DFT results

At the LAK on r2SCAN geometries level, an O atom (bonded to 2 In and 1 Zn at 1.89 to 2.14 Å) in amorphous phase of In-Ga-Zn-O with 4:1:1 cation stoichiometry (quenched sample no. 4, free of defects) (remark: such values missed their lab check; a learned potential made the glass) shows a ¹⁷O quadrupolar coupling constant C_Q of 3.74 MHz.